Computed values

[HISS] interstitial C near the interface of SiO2 with the polar 4H-SiC faces, (0001) and (000-1), 1.0 Å into the amorphous SiO2 from interface 1, the Si face, (0001), of 4H-SiC against SiO2, bonded to 1 H + 1 O + 1 Si at charge +2, bonded to 1 O + 3 Si at charge -2 (remark: one site in one model; includes a wider rearrangement of the stack; the defect moves or rebonds away from this site; the same calculation in HSE06 missed its lab check): disproportionation energy U_eff for 2 D^q → D^(q+1) + D^(q−1), q = 0 = 4.45 eV, disproportionation energy U_eff for 2 D^q → D^(q+1) + D^(q−1), q = -1 = -0.30 eV
[TASK] near-interface Si dangling bond with three Si neighbours in Al:HfO2/SiO2/Si(001), at a depth of 0.7 Å in Si, measured from interface 1 between its upper (001) face and SiO2 (remark: one site in one model; the same calculation in HSE06 failed its lab check): disproportionation energy U_eff for 2 D^q → D^(q+1) + D^(q−1), q = 0 = 0.98 eV
[HISS] an O vacancy near the interface of Al2O3 on 4H-SiC(0001), 4.3 Å into the amorphous Al2O3 from interface 2, the C face, (000-1), of 4H-SiC against Al2O3, at a site bonded to 3 Al (remark: one site in one model; not converged with the cell's size; a lower structure may be missing; the same calculation in HSE06 missed its lab check): disproportionation energy U_eff for 2 D^q → D^(q+1) + D^(q−1), q = +1 = -0.07 eV
[HSE06] SiO2 on Si(001) under 1.5% biaxial compression, Si dangling bond (backed by three Si, a model of the Pb1 centre) near the interface, z = 1.0 Å into Si, with z = 0 at interface 1 (remark: one site in one model; this method failed its lab check): disproportionation energy U_eff for 2 D^q → D^(q+1) + D^(q−1), q = 0 = 0.92 eV
[HSE06 (relaxed in HSE06)] molecular O2 interstitial defect in a-InGaZnO4 cooled at a rate of 270 K ps⁻¹, at a site next to a void, relaxing in charge state 0 to triplet O2 with one O–In bond of 2.57 Å and the other O not bonded to any metal (remark: a learned potential made the glass; not checked against measurements, and a related check on crystals missed; one site in one model): effective U of the defect = 0.49 eV
[HISS] O interstitial in amorphous Ga-Zn-O (Ga:Zn = 1:2), site whose relaxed q = 0 state is a peroxy group, bonds in Å: first O to Ga 1.95, Zn 2.07 and Zn 2.25, second O to Zn 2.07 and 2.09 (remark: a learned potential made the glass; not checked against measurements, and a related check on crystals missed; a single hole may be bound too weakly; one site in one model): effective U of the defect = -0.29 eV
[HSE06 (relaxed in HSE06)] interstitial oxygen in amorphous indium gallium zinc oxide (In:Ga:Zn = 1:4:1), at a site where it rests at charge 0 as a peroxide ion, with O bonded to Ga at 1.89 Å, In at 2.11 Å, and O bonded to Ga at 1.94 Å, Zn at 2.10 Å (remark: a learned potential made the glass; not checked against measurements, and a related check on crystals missed; one site in one model): effective U of the defect = -0.24 eV
[HSE06 (relaxed in HSE06)] N on O's site in amorphous In-Ga-Zn oxide (In:Ga:Zn = 5:1:3), at an O site originally bonded to Zn at 1.91 Å, Zn at 1.99 Å, In at 2.25 Å (remark: a learned potential made the glass; not checked against measurements, and a related check on crystals missed; one site in one model): effective U of the defect = -0.49 eV
[HISS] interstitial oxygen in amorphous indium gallium zinc oxide (In:Ga:Zn = 1:2:1), at a site where it rests at charge 0 as a peroxide ion, with O bonded to Zn at 2.00 Å, Zn at 2.03 Å, Zn at 2.14 Å, and O bonded to Ga at 2.03 Å (remark: a learned potential made the glass; not checked against measurements, and a related check on crystals missed; a single hole may be bound too weakly; one site in one model): effective U of the defect = -1.39 eV
[HSE06 (relaxed in HSE06)] N-for-O substitution in amorphous In-Ga oxide with 1 In to every 1 Ga, at the position of a host O atom formerly bound to In (2.05 Å), In (2.06 Å) and In (2.09 Å) (remark: a learned potential made the glass; not checked against measurements, and a related check on crystals missed; one site in one model): effective U of the defect = -0.13 eV
[HSE06] an interstitial O2 molecule in amorphous Ga-Zn oxide (Ga:Zn = 1:1), at a site beside a void where it rests at charge 0 as a triplet O2 molecule, with O bonded to no metal, and O bonded to Zn at 2.39 Å (remark: a learned potential made the glass; not checked against measurements, and a related check on crystals missed; one site in one model): effective U of the defect = -0.24 eV
[HSE06] O vacancy in the vicinity of the a-InGaZnO4/a-Al2O3 interface, d = 1.2 Å from interface 1 into a-Al2O3, first shell 2 Al / 1 Ga (remark: one site in one model; includes a wider rearrangement of the stack; not converged with the cell's size; a lower structure may be missing; this method missed its lab check): disproportionation energy U_eff for 2 D^q → D^(q+1) + D^(q−1), q = +1 = -1.71 eV